First-principles data

1. OH-terminated amorphous SiO₂ (4.1 OH nm⁻²), reaction O-[C3H9Si]* + Ir(acac)3 → O-Ir(acac)2* + [C3H9Si]acac (Ir(acac)3 = tris(acetylacetonato)iridium) at a full inhibitor layer of (dimethylamino)trimethylsilane (bound by SiMe3(NMe2) + H* → SiC3H9* + C2H7N; 2.8 per nm²), 1.45 nm² cell, gas at 10 Pa: transition-state theory on optB88-vdW//r2SCAN+rVV10 (remark: not checked against measurements; crowded by its periodic images; from a constrained structure, not a true saddle; one patch of a glass that a learned potential made; the final products' energy is unknown; the slab has a lower form; with estimated vibrations) log10 of the net turnover frequency in s⁻¹ at 150 °C, neglecting competing reactions -50.6, log10 of the net turnover frequency in s⁻¹ at 250 °C, neglecting competing reactions -41.8, log10 of the net turnover frequency in s⁻¹ at 350 °C, neglecting competing reactions -35.8
2. amorphous Si₃N₄, surface groups: 4.3 NH₂/nm² + 4.3 NH/nm², reaction Si(OH)(OtBu)3 → C12H27O4Si* + H* (by O-H scission, opening one of the surface's Si-N bonds; Si(OH)(OtBu)3 = tris(tert-butoxy)(hydroxy)silane), 1.16 nm² cell, gas at 10 Pa: transition-state theory on ωB97M-V//r2SCAN+rVV10 (remark: r2SCAN+rVV10 missed its lab check on sticking probabilities; a lower path may exist; crowded by its periodic images; its edge-sharing tetrahedra may be unusually reactive; one patch of a glass that a learned potential made; the product can fall back, so it assumes a further step that takes 1 s; the slab has a lower form) log10 of the net turnover frequency in s⁻¹ at 150 °C, neglecting competing reactions 1.9, log10 of the net turnover frequency in s⁻¹ at 250 °C, neglecting competing reactions 1.6, log10 of the net turnover frequency in s⁻¹ at 350 °C, neglecting competing reactions -1.2, log10 of the net turnover frequency in s⁻¹ at 450 °C, neglecting competing reactions -3.2